DFT results

Y2CoZn [P4/mmm], neutral Y-on-Zn antisite defect (Y_Zn), supercell of 32 atoms by r2SCAN → mean outward shift of the defect site's first shell of neighbours 0.025 Å, largest shift of a host atom 0.137 Å